[DFT-r2SCAN] Li2NiO2 [P-3m1], (0001) surface, 9.9 Å film: electron affinity = 0.8 eV
[DFT-r2SCAN] AgRbH2Br4 [No. 23]: lattice constant a = 6.306 Å, lattice constant b = 8.098 Å, lattice constant c = 8.778 Å
[DFT-PBEsol] sodium cadmium germanide (Na6CdGe2) [No. 12], Al atom occupying a Cd lattice site (Al(Cd)), 1 of 4 replaced: density of states within about 0.4 eV of the Fermi level = 0.230 states/eV per atom
[DFT (LDA)] Hg3Cd3S5Te [No. 8], neutral antisite Te on the S sublattice (Te(S)) (site 3 of 3), 36-atom supercell, referenced to the pure elements (remark: doubtful: it includes the strain energy of another functional's geometry): formation energy = 0.5 eV
[PET-OMat-S (machine-learned potential)] Sc2Fe3RuC2P2 [Cm]: transverse speed of sound in a polycrystal = 3.773 km/s, elastic Debye temperature = 544.7 K
[SevenNet-0 (machine-learned potential)] yttrium titanium fluoride (YTiF6) [No. 225]: lowest optical phonon at the zone centre (negative if imaginary) = -25.16 cm⁻¹
[PET-OMAD-S (machine-learned potential)] BeCu2SiTe4 [I-42m]: formation energy = -0.1 eV/atom
[r2SCAN+SOC] Ba6Ag5Ga intermetallic [No. 12], Zn atom occupying an Ag lattice site (Zn(Ag)) (site 3 of 3), 1 of 10 replaced (remark: doubtful: it includes the strain energy of another functional's geometry): substitution energy = 0.2 eV
[CAM-B3LYP] SrLa2P2N6 [P-1], neutral N vacancy (site 3 of 3), 33-atom cell: calculated gap between filled and empty levels = 3.130 eV, net spin moment of the cell = 1 μB, largest spin moment on one atom = 0.126 μB
[HSEsol] orthorhombic perovskite InBiO3 [No. 33]: calculated band gap = 4.2 eV
[DFT-HSE06] LaPt3Al2 intermetallic [No. 63], (1 1 0) surface, 12.7 Å slab: density of states within about 0.2 eV of the Fermi level = 0.405 states/eV per atom
[DFT-PBEsol] rubidium magnesium antimonide (RbMg4Sb3) [No. 166], neutral Rb self-interstitial (Rb(i)), calculated in a cell of 32 atoms (remark: doubtful): net spin moment of the cell = 0.356 μB, largest spin moment on one atom = 0.028 μB
[DFT-HSE06] indium phosphide (InP), Ru atom occupying an In lattice site (Ru(In)), 1 of 16 replaced: calculated widest gap near the Fermi level = 1.099 eV, calculated gap between filled and empty levels = 0.000 eV; vs expt.: undoped InP (cubic (-43m), F-43m): band gap = 1.35 eV
[DFT-r2SCAN] MoNi2 intermetallic [No. 139], (0 0 1) surface, 21.5 Å slab: density of states within about 0.2 eV of the Fermi level = 0.987 states/eV per atom
[DFT-PBEsol] Ti4HfC2N3 [No. 107], (1 1 0) surface, 4.3 Å slab: density of states within about 0.2 eV of the Fermi level = 0.404 states/eV per atom
[DFT-HSE06] ZnCu2SiSSe3 [No. 8], (0 1 0) surface, 3.8 Å slab: surface energy = 0.4 J/m2